Calculated properties

crystal & symmetry & case & method & elastic shear modulus [GPa] & Young's modulus [GPa] \\
\hline
NaH$_{2}$PO$_{4}$·H$_{2}$O & Pna2$_{1}$, orthorhombic & - & r²SCAN & 17 & 44 \\
Ce-Sc-Co compound CeScCo$_{4}$ & F$\bar{4}$3m, cubic & - & GGA-PBE & 44.6 & 122 \\
scandium nickel boride ScNiB & Pnma, orthorhombic & - & r²SCAN & 78 & 196 \\
Y-Au compound Y$_{2}$Au & Pnma, orthorhombic & - & r²SCAN & 24 & 65 \\
thorium phosphide ThP$_{7}$ & P2$_{1}$2$_{1}$2$_{1}$, orthorhombic & - & r²SCAN & 46 & 117 \\
La-Ni-Zn compound LaNiZn & P$\bar{6}$2m, hexagonal & - & GGA-PBE & 25.8 & 69 \\
zinc beryllium telluride ZnBeTe$_{2}$ & P$\bar{4}$m2, tetragonal & - & r2SCAN+rVV10 & 32 & 81 \\
MnP-type VS & - & - & GGA-PBE & 81.2 & 206 \\
CsCaNi4As4 & P4/mmm & - & r²SCAN & 27 & 70 \\
BiAl2SbO6 & P-1 & - & r2SCAN+rVV10 & 35 & 85 \\
Lu3MgAu2In3 & P-62m & - & r²SCAN & 42 & 108 \\
Bi$_{2}$B$_{2}$O$_{3}$Te$_{3}$ & P$\bar{1}$, triclinic & - & r2SCAN+rVV10 & 17.6 & 45.2 \\
La-Ni-Be compound LaNi$_{4}$Be & P6/mmm, hexagonal & - & r²SCAN & 58 & 153 \\
Fe-Be compound FeBe$_{3}$ & P6$_{3}$/mmc, hexagonal & - & GGA-PBE & 71 & 183 \\
calcium iridium boride CaIr$_{3}$B$_{2}$ & P6/mmm, hexagonal & - & r²SCAN & 141 & 356 \\
2H-LiNbS2 & P63/mmc & - & GGA-PBE & 57 & 138 \\
thallium platinum selenide Tl$_{2}$Pt$_{3}$Se$_{4}$ & Cmmm, orthorhombic & - & r2SCAN+rVV10 & 18 & 50.1 \\
Cr-Mn-Os-Ga compound CrMnOsGa & F$\bar{4}$3m, cubic & - & r²SCAN & 87 & 223 \\
Li$_{2}$SiTeO$_{6}$ & P$\bar{3}$1c, trigonal & - & r2SCAN+rVV10 & 60.2 & 154 \\
AlBe$_{4}$C$_{2}$N & P$\bar{3}$m1, trigonal & - & r²SCAN & 150 & 357 \\
NaGeBr$_{3}$ & Cc, monoclinic & - & r2SCAN+rVV10 & 6 & 15 \\
copper chromium oxide CuCrO$_{4}$ & Cmcm, orthorhombic & - & r2SCAN+rVV10 & 43 & 112 \\
tetragonal EuP₂N₄ & I4̄, #82 & - & GGA-PBE & 64.5 & 166 \\
cerium osmium silicide CeOs$_{2}$Si$_{2}$ & I4/mmm, tetragonal & ISPIN = 1 & r²SCAN & 91 & 232 \\
Ti$_{2}$Sm$_{2}$O$_{5}$S$_{2}$ & I4/mmm, tetragonal & - & GGA-PBE & 59 & 153 \\
Lu-Zn-Sn compound LuZnSn & P6$_{3}$/mmc, hexagonal & - & r²SCAN & 47.1 & 116 \\
cesium copper thorium telluride CsCuThTe$_{3}$ & Cmcm, orthorhombic & - & r2SCAN+rVV10 & 15 & 37 \\
magnesium manganese rhodium telluride MgMn$_{3}$Rh$_{4}$Te$_{4}$ & P$\bar{4}$m2, tetragonal & - & r²SCAN & 31 & 84 \\
Fe2RhPd & I4/mmm & - & r²SCAN & 67 & 181 \\
lanthanum cadmium telluride La$_{2}$CdTe$_{4}$ & Fd$\bar{3}$m, cubic & - & r2SCAN+rVV10 & 11 & 31 \\
MnB4 & P21/c & no spin & r²SCAN & 258 & 594 \\
lanthanum silver antimonide LaAg$_{4}$Sb$_{2}$ & R$\bar{3}$m, rhombohedral & ISPIN = 1 & r²SCAN & 22 & 60 \\